DFT results

| crystal | case | functional | Voronoi atomic spin population ρ [electrons] |
|---|---|---|---|
| 4H-silicon carbide | point defect $\mathrm{Ru_{i}}$, 4H polytype, charge -1, spin 1/2, about C1 symmetry, nucleus: C with 3 Si at 1.76 to 1.95 Å and 1 Ru at 2.00 Å, 2.0 Å from the atom with the most spin | r2SCAN on HSE06 geometries | 0.299 |